With r²SCAN+rVV10, we obtain for cubic tantalum nitride (100) grown on rubidium tetrafluoroaluminate (001) a closest atomic contact across the interface of 3.32 Å and a potential step due to the interface dipole of 0.518 eV.
Calculations on chrome carbide (001) grown on gallium phosphide (100) with r²SCAN+rVV10 yield a closest atomic contact across the interface of 2.24 Å and a potential step due to the interface dipole of -1.34 eV.
With r²SCAN+rVV10, we obtain for NdMg2(100) grown on osmium diphosphide (101) a closest atomic contact across the interface of 2.61 Å and a potential step due to the interface dipole of -1.37 eV.
Calculations on nickel antimonide (10-10) grown on Mg3Nb6O11(11-20) with r²SCAN+rVV10 yield a closest atomic contact across the interface of 2.62 Å and a potential step due to the interface dipole of 1.35 eV.
Calculations on HfW2(100) grown on hexagonal gallium nitride (11-20) with r²SCAN+rVV10 yield a closest atomic contact across the interface of 2.02 Å and a potential step due to the interface dipole of -0.544 eV.
Calculations on magnesium diboride (0001) grown on copper scandium oxide (11-22) with r²SCAN+rVV10 yield a closest atomic contact across the interface of 1.40 Å and a potential step due to the interface dipole of 1.76 eV.
With r²SCAN+rVV10, we obtain for I4/mcm Nb5Si3(101) on P3121 AlPO4(10-10) a closest atomic contact across the interface of 2.06 Å.
Calculations on Fm-3m Au(110) on R-3m KBiS2(10-14) with r²SCAN+rVV10 yield a closest atomic contact across the interface of 2.44 Å and a potential step due to the interface dipole of 1.87 eV.
Calculations on LaPt2(111) grown on InGaO3(0001) with r²SCAN+rVV10 yield a closest atomic contact across the interface of 2.26 Å and a potential step due to the interface dipole of -1.48 eV.
Calculations on HoHg(100) grown on potassium bromide (100) with r²SCAN+rVV10 yield a closest atomic contact across the interface of 3.04 Å and a potential step due to the interface dipole of 2.04 eV.
Calculations on Mo3Ga(100) grown on aluminum fluoride (01-12) with r²SCAN+rVV10 yield a closest atomic contact across the interface of 2.26 Å and a potential step due to the interface dipole of 0.0546 eV.
Calculations on silver(110) grown on zinc aluminate (110) with r²SCAN+rVV10 yield a closest atomic contact across the interface of 2.27 Å and a potential step due to the interface dipole of -0.312 eV.
With r²SCAN+rVV10, we obtain for Pm-3m YZn(110) on Fd-3m C(110), fit 4 a closest atomic contact across the interface of 2.06 Å.
With r²SCAN+rVV10, we obtain for P4/mmm CoPt(001) on Fm-3m MnS(100) a closest atomic contact across the interface of 2.48 Å and a potential step due to the interface dipole of 1.37 eV.
Calculations on silver(100) grown on cubic germanium telluride (100) with r²SCAN+rVV10 yield a closest atomic contact across the interface of 2.78 Å and a potential step due to the interface dipole of 0.0733 eV.
With r²SCAN+rVV10, we obtain for Ti3AlC(110) grown on rhombohedral alumina(0001) a closest atomic contact across the interface of 2.17 Å and a potential step due to the interface dipole of 1.13 eV.